DFT results

Task: estimate the DFT-HSE06 result for a P vacancy decorated with H near the Al2O3 on In-terminated InP(001) interface (2.0 Å inside InP from interface 1, the cation-terminated top InP (001) surface capped by Al2O3) (remark: one site in one model; its depth differs with its charge; this method missed its lab check).
Answer: isotropic In-115 hyperfine coupling of the atom with the most spin (charge state -1) 3524.8 MHz

Q: What does LAK on r2SCAN geometries give for an O atom (bonded to 1 In and 2 Ga; 2.74 Å from the defect) at an O vacancy holding two H (charge +2; as one H on metal and a hydroxyl; the missing O was bonded to 3 Ga and 1 Zn; nearest metals Ga at 1.8 Å, Ga at 2.0 Å, Ga at 2.4 Å, Zn at 2.7 Å and Ga at 3.5 Å) in amorphous InGaZnO_x (In/Ga/Zn molar ratio 1/4/1) (remark: such values missed their lab check; a learned potential made the glass)?
A: The quadrupole coupling C_Q of ¹⁷O is 3.54 MHz.